Ba2Cu2O3 in C2/m
functional: r2SCAN
mean bond length at the Cu site for 2-fold coordination: 1.784 angstrom